Formula & Symmetry & Case & Method & Result & measured \\
\hline
KLaSn₂O₆ & P4/mmm & 7.5 GPa & DFT (r2SCAN) & average volume per atom 12.9 Å³/atom & - \\
anatase TiO2 & I41/amd & - & Buckingham (force field) & G_VRH 58.64 GPa; modulus of elasticity (Hill average) 158.4 GPa; Voigt-Reuss-Hill Poisson ratio ν_VRH 0.350; polycrystalline longitudinal elastic wave velocity vl 8.080 km s⁻¹; polycrystalline transverse sound velocity 3.878 km s⁻¹; Debye temperature derived from elastic moduli 577.8 K & TiO2 (phase not stated): Debye temperature 760 K (limit as T approaches 0 K); TiO2 (rutile, P42/mnm): shear modulus 112.44 GPa (single crystal, 298 K, Hill average from single-crystal constants, ultrasonic pulse), Young's modulus 277 GPa, Poisson's ratio 0.278 (single crystal, 298 K, Hill average from single-crystal constants, ultrasonic pulse), longitudinal speed of sound 9.253 km/s (single crystal, 298 K, Hill average from single-crystal constants, ultrasonic pulse), transverse speed of sound 5.138 km/s (single crystal, 298 K, Hill average from single-crystal constants, ultrasonic pulse) \\
Pd6SiGe2 & P3 & - & MACE-MPA-0 (machine-learned potential) & average volume per atom 15.2 Å³/atom & - \\
V₃NbC₄ & Cmmm & - & PET-OMat-S (machine-learned potential) & formation energy -0.44 eV per atom & - \\